DFT results

Mo3 Tc4 Zr1 (Im-3m); DFT (PBEsol); logarithmic average phonon frequency ω_log: 18.0 meV; λL (clean limit): 40 nm; intrinsic coherence length ξ0: 36 nm; Fermi-surface variation of the superconducting energy gap Δ: 47 %; electron–phonon coupling constant times mean square phonon energy: 341 meV²
Cu2 Pd2 Sn1 Zn3 (R-3m), compare: mixture; DFT-LDA; LDA equilibrium volume: 13.74 Å³ per atom; E_f (LDA): -0.276 eV/atom
Cs2 O3 Rb1 Sb1 (P2_13); r2SCAN meta-GGA; ΔHf: -1.6 eV/atom
sodium hexachloroplumbate (Na2PbCl6) (P312); r2SCAN meta-GGA; calculated VBM–CBM gap: 1.8 eV
Al2 Ga1 Pd2 (P-3m1), wavelength: 633, thickness: 10; PBE, for the best-conducting or the mean polarisation; lowest plasmon excitation energy (polarization-averaged or polarized along the best-conducting direction): 15.52 eV
Ca1 Li1 Sb1 (Pnma); HSE06 with spin-orbit coupling; calculated VBM–CBM gap: 1.1 eV
K2 Sn1 Zn1 (Cmcm), carriers: electrons; full matrix elements in PBEsol, on HSE06's bands; electron mobility μe (full matrix elements): 54 cm²/(V s)
CaMgSi2P4 (I-4); r2SCAN meta-GGA; calculated VBM–CBM gap: 1.6 eV